| crystal | space group | method | theoretical energy band gap [eV] |
|---|---|---|---|
| K$_4$AgAu$_3$Zr$_2$S$_8$ | C2, monoclinic | DFT-HSE06 | 2.18 |